La6Rh2CoPt [R3], neutral Rh vacancy (next to 1 Co and 6 La), 30-atom cell, from the pure elements
functional: PET-OMat-S (machine-learned potential)
formation energy E_f: 1.57 eV

ordered Mg₀.₅Cd₀.₅In₂O₄ [No. 12], neutral O interstitial (Oᵢ), pure-element reservoirs, 28-atom supercell
functional: DFT (r2SCAN)
formation energy E_f: 1.51 eV

In₂GaN₃ [No. 9], neutral N monovacancy (V_N) (site 2 of 3), pure-element reservoirs, 36-atom supercell
functional: DFT (r2SCAN)
formation energy E_f: 2.22 eV

PdZn₃ [No. 139], neutral Pd monovacancy (V_Pd), 36-atom host supercell, Zn-rich regime
functional: optPBE-vdW
remark: doubtful: it includes the strain energy of another functional's geometry
formation energy E_f: 0.38 eV